First-principles data

hexagonal Al2GaC [P6_3/mmc] / G₀W₀@r²SCAN / G0W0 electron lifetime at 2 eV 17.6 fs / electron inelastic mean free path λ at 2 eV in the G0W0 approximation 21.1 nm / electron inelastic mean free path λ at 5 eV in the G0W0 approximation 3.3 nm / G0W0 hole lifetime at 2 eV 7.9 fs / inelastic mean free path (IMFP) of 2 eV holes from G₀W₀ 5.9 nm
orthorhombic Sn2In6Pd [Amm2] / r²SCAN+rVV10 / calculated density 7.80 g/cm³ / energy relative to competing phases 42 meV per atom / cohesive energy Ec 3.16 eV/atom / DOS at the Fermi level 0.42 per eV per atom
B2 NiSi [Pm-3m] / linear response in r²SCAN / electron-phonon interaction constant λ 0.48
rhombohedral AlZnSbTe [R3m] / DFT (r2SCAN) / maximum directional lattice thermal conductivity at 300 K from the Boltzmann transport equation with r2SCAN 16.05 W m⁻¹ K⁻¹ / lattice thermal conductivity enhancement on isotopic purification at 300 K (r2SCAN) 3.97 %
rhombohedral Al6Ge5 [R-3c] / hybrid DFT (HSE06) / lattice contribution to the a-axis thermal conductivity at 300 K (HSE06 + BTE) 6.07 W m⁻¹ K⁻¹ / lattice thermal conductivity along the b axis at 300 K from the Boltzmann transport equation with HSE06 6.07 W m⁻¹ K⁻¹ / c-axis lattice thermal conductivity at 300 K from the Boltzmann transport equation with HSE06 7.03 W m⁻¹ K⁻¹ / phonon mean free path at which the normalized cumulative κL reaches 0.5 (BTE with HSE06, T = 300 K) 197.4 nm / orientation-averaged phonon thermal conductivity at 300 K excluding phonon-isotope scattering (BTE with the HSE06 hybrid functional) 6.48 W m⁻¹ K⁻¹ / fractional four-phonon scattering rate Γ4/Γ_tot of heat-carrying phonons at 300 K from the HSE06 Boltzmann transport equation (BTE) 8.7 %
tetragonal V2NbS [I-42m] / DFT (r2SCAN) / ΔHf -0.56 eV/atom
In2Te2S [Imm2] / r²SCAN+rVV10 / K0 25 GPa
Rb3PdO2 [Pnnm] / Boltzmann equation in r²SCAN / average phonon linewidth-to-frequency ratio at 300 K from the Boltzmann transport equation with r2SCAN 12.75 %